[DFT-r2SCAN] ScZr3S6 (#12): ρ = 4.11 g/cc, E_hull (compound itself excluded from the hull) = 13 meV/atom, cohesive energy Ec = 5.82 eV per atom, DOS at the Fermi level = 0.54 per eV per atom